{"compound": "monoclinic HfO₂", "space_group": "P2₁/c", "system": "Ir on the Hf site, q = -1", "method": "r2SCAN", "remark": "such values missed their lab check, which had only other elements; the frozen core may make Hf's shifts 10 to 20% too large", "initial-state shift in Hf 4f core-electron binding energy (ΔCEBE) from its perfect-crystal value, for a single atom 3.1 Å from the defect center [eV]": -0.15, "initial-state Hf 4f core-level binding-energy shift relative to the perfect crystal, averaged over 2 atoms 3.3 Å from the defect center [eV]": -0.15, "initial-state shift in Hf 4f core-electron binding energy (ΔCEBE) from its perfect-crystal value, for a single atom 3.4 Å from the defect center [eV]": -0.20, "initial-state Hf 4f core-level binding-energy shift relative to the perfect crystal (single atom 3.6 Å from the defect center, lower value of the 2 inequivalent sites at that distance) [eV]": -0.40, "initial-state Hf 4f core-level shift (CLS, binding-energy scale) from pristine bulk for one atom in the shell 3.6 Å from the defect center, higher in value of the shell's 2 site classes [eV]": -0.31, "initial-state Hf 4f core-level binding-energy shift relative to the perfect crystal (single atom 3.8 Å from the defect center, lower value of the 2 inequivalent sites at that distance) [eV]": -0.38}
{"compound": "HfZrO₄", "space_group": "Pc", "system": "O vacancy, polar orthorhombic phase, alternating Hf/Zr (001) layers, charge state -2, O site coordinated by 2 Hf (2.13–2.25 Å) and 2 Zr (2.13–2.26 Å)", "method": "r2SCAN", "remark": "such values missed their lab check, which had only other elements; the frozen core may make Hf's shifts 10 to 20% too large", "initial-state shift in Hf 4f core-electron binding energy (ΔCEBE) from its perfect-crystal value, for a single atom 2.1 Å from the defect center [eV]": -1.01, "initial-state shift in Hf 4f core-electron binding energy (ΔCEBE) from its perfect-crystal value, for a single atom 2.2 Å from the defect center [eV]": -0.73}
{"compound": "HfSiO₄", "space_group": "I4₁/amd", "system": "Hf vacancy adjacent to H in an interstitial position, q = -3", "method": "r2SCAN", "remark": "such values missed their lab check, which had only other elements", "initial-state shift in Hf 4f core-electron binding energy (ΔCEBE) from its perfect-crystal value, for a single atom 3.2 Å from the defect center [eV]": -0.90}